hydroxylated α-cristobalite SiO<sub>2</sub>(101) (single silanols, 4.9 OH/nm²), reaction O-Si(SiCl3)Cl2* + iPrOH → O-Si(SiCl3)Cl(OiPr)* + HCl (co-reactant's ligand exchange; following O-H* + Si2Cl6 → O-Si(SiCl3)Cl2* + HCl; the grafted Si is bonded to one O of the surface; SiCl3 = trichlorosilyl), cell area 1.63 nm² / r2SCAN+rVV10 / TS bond length of the new Si-O bond: 1.77 angstrom / TS bond length of the new H-O bond: 1.58 angstrom / TS bond length of the new H-Cl bond: 2.23 angstrom / interatomic O-H distance at the TS for the shorter of two bonds that break: 0.98 angstrom / transition-state O-H bond length, longer of the two bonds broken: 1.02 angstrom / TS bond length of the scissile Si-Cl bond: 2.51 angstrom